Calculated properties

HfAs₂S₂ in R-3m, rhombohedral by r2SCAN+rVV10 → free path beyond which half of the heat is carried at 300 K by the Boltzmann equation in r2SCAN 81.7 nm, share of the heat-carrying phonons' scattering that is by four-phonon collisions at 300 K by the Boltzmann equation in r2SCAN 13.0 %
Gd₂TiO₅ in Pnma, orthorhombic by r²SCAN → free path beyond which half of the heat is carried at 300 K by the Boltzmann equation in r2SCAN 71.9 nm, share of the heat-carrying phonons' scattering that is by four-phonon collisions at 300 K by the Boltzmann equation in r2SCAN 3.0 %
Na₂LiTaNb₂O₆ in P6₃/mmc, hexagonal by r²SCAN → free path beyond which half of the heat is carried at 300 K by the Boltzmann equation in r2SCAN 48.0 nm, mean lattice thermal conductivity with one isotope of each element at 300 K by the Boltzmann equation in r2SCAN 23.25 W/(m K), share of the heat-carrying phonons' scattering that is by four-phonon collisions at 300 K by the Boltzmann equation in r2SCAN 7.3 %
CeCmO₄ in P4/nmm, tetragonal by r²SCAN → free path beyond which half of the heat is carried at 300 K by the Boltzmann equation in r2SCAN 12.0 nm, share of the heat-carrying phonons' scattering that is by four-phonon collisions at 300 K by the Boltzmann equation in r2SCAN 3.1 %
LaRh₃O₆ in Pnma, orthorhombic by r²SCAN → free path beyond which half of the heat is carried at 300 K by the Boltzmann equation in r2SCAN 75.0 nm, share of the heat-carrying phonons' scattering that is by four-phonon collisions at 300 K by the Boltzmann equation in r2SCAN 2.9 %
SrCaCoN₂ in C2/m, monoclinic by r²SCAN → free path beyond which half of the heat is carried at 300 K by the Boltzmann equation in r2SCAN 33.6 nm, share of the heat-carrying phonons' scattering that is by four-phonon collisions at 300 K by the Boltzmann equation in r2SCAN 5.3 %
Pt₂SiS₆ in Pnnm, orthorhombic by r2SCAN+rVV10 → free path beyond which half of the heat is carried at 300 K by the Boltzmann equation in r2SCAN 44.5 nm, share of the heat-carrying phonons' scattering that is by four-phonon collisions at 300 K by the Boltzmann equation in r2SCAN 4.9 %
Ba2SiSb4 in P-1 by r²SCAN → free path beyond which half of the heat is carried at 300 K by the Boltzmann equation in r2SCAN 21.3 nm, share of the heat-carrying phonons' scattering that is by four-phonon collisions at 300 K by the Boltzmann equation in r2SCAN 8.2 %
Pt6AsS11 in P2/m by r²SCAN → free path beyond which half of the heat is carried at 300 K by the Boltzmann equation in r2SCAN 166.9 nm, share of the heat-carrying phonons' scattering that is by four-phonon collisions at 300 K by the Boltzmann equation in r2SCAN 6.0 %